Computed values

Gd-Pd-Bi compound GdPd6Bi (space group Fm-3m); r2SCAN meta-GGA (remark: the magnetic order is undecided); largest atomic moment: 7.02 μB; magnetisation: 0.60 T; size of the spin polarisation at Fermi level: 8 %; lead of parallel spins over the best other order: 1 meV per magnetic atom
Cu2VO4 (copper vanadium oxide) (space group I4_1/amd), spin polarisation off; r2SCAN meta-GGA; energy of formation: -1.57 eV per atom
ScAgSn (space group Pnma); r2SCAN meta-GGA; density: 7.02 g/cm³; energy above competing phases: 20 meV/atom; cohesive energy: 3.87 eV/atom; states at Fermi level: 0.15 per eV per atom
Fr2AgTaS4 (francium silver tantalum sulfide) (space group C2); r2SCAN+rVV10; energy of formation: -1.22 eV per atom
Li2CoFe3O6 (lithium cobalt iron oxide) (space group C2/m), transition: Curie; r2SCAN+U fit to orders; Curie-Weiss temperature by the fit to orders: 0.0 K
NaYCl4 (sodium yttrium chloride) (space group P2/c); r2SCAN0; volume: 27.3 Å³ per atom
Li4TlI5 (lithium thallium iodide) (space group I4/m); HSE06 hybrid DFT; computed least direct gap: 3.51 eV
scandium carbodiimide (space group C2/m); GGA-PBE; computed band gap: 2.76 eV
Tl2AgVS4 (thallium silver vanadium sulfide) (space group C2/c); r2SCAN+rVV10; density: 5.74 g/cm³; energy above competing phases: -18 meV/atom; cohesive energy: 3.79 eV/atom
V-Rh-Pd compound VRhPd2 (space group P4/mmm); r2SCAN meta-GGA; bulk modulus: 207 GPa
Ca2ThS3 (space group P63/mmc); r2SCAN+rVV10; energy of formation: -2.30 eV per atom
Tl7Ni2F11 (space group Imm2); r2SCAN+U; net moment: 0.00 μB per atom
Ba3Mg2C6O16 (space group P-1); r2SCAN meta-GGA; net moment: 0.00 μB per atom
lithium cobalt oxide (space group P-1); r2SCAN meta-GGA; density: 5.07 g/cm³; energy above competing phases: 115 meV/atom; cohesive energy: 4.63 eV/atom [observed: LiCoO2 (R-3m): density 5.1 g/cm³]
CsMnFeF6 (cesium manganese iron fluoride) (space group Imma); r2SCAN+U; net moment: 0.00 μB per atom
MnFeO3 (space group Cc); HSE06 hybrid DFT; computed least direct gap: 2.81 eV; density: 5.22 g/cm³ [observed: MnFeO3 (bixbyite, Ia-3): density 5.032 g/cm³ (X-ray)]
BaCoWO6 (space group P312); r2SCAN+U; net moment: 0.00 μB per atom
K2Be5H12 (potassium beryllium hydride) (space group Cm); r2SCAN meta-GGA; net moment: 0.00 μB per atom
CrAlSi2 (chromium aluminum silicide) (space group P4_2/mnm); r2SCAN meta-GGA; net moment: 0.00 μB per atom
CeCu2P2 (cerium copper phosphide) (space group I4/mmm); GGA-PBE; energy of formation: -0.74 eV per atom
ordered Mg0.3Zn0.7Te (space group P-4m2); r2SCAN meta-GGA; energy of formation: -0.70 eV per atom
Cs3Tl2Cl5 (cesium thallium chloride) (space group P-1); HSE06 hybrid DFT; computed band gap: 5.10 eV
La-Os compound La4Os3 (space group I-43d); GGA-PBE; energy of formation: 0.16 eV per atom
Na2LaSbSe4 (space group P2/m); r2SCAN+rVV10; density: 4.84 g/cm³; energy above competing phases: 21 meV/atom; cohesive energy: 3.87 eV/atom